Task: estimate the HSE06 result for the (010) surface of TiV2C2 (Immm) (6.0 Å film) (remark: doubtful: it includes the strain energy of another functional's geometry).
Answer: surface energy per unit area 2.4 J/m^2

Q: What does r²SCAN+D3(BJ) give for the (110) surface of ZrCu2Zn (Fm-3m) (8.7 Å film)?
A: The surface energy per unit area is 2.2 J/m^2.

Q: What does r²SCAN give for FeCoPt$_{4}$Ni$_{2}$(1 0 0) surface (I4/mmm) (9.5 Å thick film) (remark: doubtful: it includes the strain energy of another functional's geometry)?
A: The surface energy per unit area is 2.3 J/m^2.

Q: What does PBEsol+D3(BJ) give for BaGaAl(11$\bar{2}$0) surface (P$\bar{6}$m2) (17.7 Å thick film) (remark: doubtful: it includes the strain energy of another functional's geometry)?
A: The surface energy per unit area is 1.1 J/m^2.

Q: What does r²SCAN+D4+SOC give for the (10-10) surface of Au7Ag2 (P-31m) (8.6 Å film) (remark: doubtful: it includes the strain energy of another functional's geometry)?
A: The surface energy per unit area is 1.3 J/m^2.

Task: estimate the MACE-MPA-0 (machine-learned potential) result for rhombohedral NaN$_{3}$(11$\bar{2}$0) surface (10.9 Å thick film).
Answer: surface energy per unit area 0.4 J/m^2

Q: What does r²SCAN+SOC give for SrCa$_{2}$Au$_{3}$(1 0 1) surface (P4/mmm) (3.4 Å thick film)?
A: The surface energy per unit area is 0.9 J/m^2.

Task: estimate the PBEsol result for KRhTe$_{2}$(11$\bar{2}$0) surface (R3m) (10.2 Å thick film).
Answer: surface energy per unit area 0.6 J/m^2

Q: What does r²SCAN give for Sc$_{2}$RuPd(1 1 0) surface (P4/mmm) (9.1 Å thick film)?
A: The surface energy per unit area is 1.9 J/m^2.

Task: estimate the r²SCAN result for the (10-10) surface of PdNiGe (P-62m) (10.8 Å film).
Answer: surface energy per unit area 1.6 J/m^2

Task: estimate the PET-OMat-S (machine-learned potential) result for La$_{5}$In$_{3}$(1 0 1) surface (I4/mcm) (11.0 Å thick film).
Answer: surface energy per unit area 0.7 J/m^2

Task: estimate the r²SCAN result for CaYRhGa(0 1 0) surface (Amm2) (4.0 Å thick film).
Answer: surface energy per unit area 1.0 J/m^2

Q: What does r²SCAN give for NbWMo$_{2}$(1 0 0) surface (Immm) (11.1 Å thick film)?
A: The surface energy per unit area is 3.7 J/m^2.

Q: What does r²SCAN give for Tl$_{2}$ZnSiTe$_{4}$(1 0 0) surface (I$\bar{4}$2m) (16.7 Å thick film)?
A: The surface energy per unit area is 0.2 J/m^2.

Task: estimate the r²SCAN result for Ba$_{2}$CoB$_{2}$O$_{6}$(0 1 0) surface (C2/m) (7.9 Å thick film) (remark: not the ground state).
Answer: surface energy per unit area 1.0 J/m^2

Task: estimate the PBEsol result for the (001) surface of CrRh2 (Cmcm) (10.5 Å film).
Answer: surface energy per unit area 2.7 J/m^2

Q: What does SevenNet-l3i5 (machine-learned potential) give for the (010) surface of Cu2HgSiSSe3 (Cm) (4.0 Å film)?
A: The surface energy per unit area is 0.3 J/m^2.

Task: estimate the HSE06 result for YScCSe(11$\bar{2}$0) surface (R3m) (7.1 Å thick film).
Answer: surface energy per unit area 1.3 J/m^2

Task: estimate the HSE06 result for SrSeO$_{3}$(1 0 0) surface (P2$_{1}$/m) (4.2 Å thick film) (remark: doubtful: it includes the strain energy of another functional's geometry).
Answer: surface energy per unit area 0.6 J/m^2

Q: What does PBEsol give for Zr$_{2}$VN$_{2}$(1 1 0) surface (C2/m) (16.4 Å thick film)?
A: The surface energy per unit area is 2.8 J/m^2.

Q: What does EAM (force field) give for the (10-10) surface of Ta2PdAl3 (P63/mmc) (4.5 Å film)?
A: The surface energy per unit area is 1.2 J/m^2.

Task: estimate the HSE06 result for the (110) surface of HfTa4C5 (I4/m) (10.0 Å film) (remark: doubtful: it includes the strain energy of another functional's geometry).
Answer: surface energy per unit area 2.8 J/m^2

Task: estimate the r²SCAN result for Ru$_{3}$Co$_{2}$Ni(11$\bar{2}$0) surface (P3m1) (7.9 Å thick film) (remark: doubtful).
Answer: surface energy per unit area 2.8 J/m^2

Task: estimate the HSE12s+SOC result for the (010) surface of ZrNb2C3 (Immm) (6.8 Å film) (remark: doubtful: it includes the strain energy of another functional's geometry).
Answer: surface energy per unit area 1.6 J/m^2

Q: What does HSE06 give for Cs$_{2}$TlAs(0 1 0) surface (Amm2) (5.6 Å thick film)?
A: The surface energy per unit area is 0.1 J/m^2.

Q: What does PET-MAD-S 1.6 (machine-learned potential) give for CsGeBiBr$_{6}$(11$\bar{2}$0) surface (P312) (14.5 Å thick film)?
A: The surface energy per unit area is 0.1 J/m^2.

Q: What does r²SCAN+SOC give for the (110) surface of NbCuAl (I4mm) (4.1 Å film)?
A: The surface energy per unit area is 1.9 J/m^2.

Task: estimate the PBEsol result for VFePt$_{2}$(1 0 0) surface (Pmmn) (8.6 Å thick film) (remark: doubtful).
Answer: surface energy per unit area 2.3 J/m^2

Q: What does r²SCAN give for ZrMoN(1 0 0) surface (P4/nmm) (6.4 Å thick film)?
A: The surface energy per unit area is 3.1 J/m^2.

Q: What does r²SCAN give for the (100) surface of LaSc2Rh9 (C2/m) (8.4 Å film) (remark: doubtful: it includes the strain energy of another functional's geometry)?
A: The surface energy per unit area is 1.9 J/m^2.

Task: estimate the HSE06 result for PbF$_{3}$(0 0 1) surface (Fm$\bar{3}$m) (4.5 Å thick film).
Answer: surface energy per unit area 0.2 J/m^2

Task: estimate the r²SCAN result for YLuS$_{3}$(1 1 0) surface (Cmcm) (3.6 Å thick film).
Answer: surface energy per unit area 1.0 J/m^2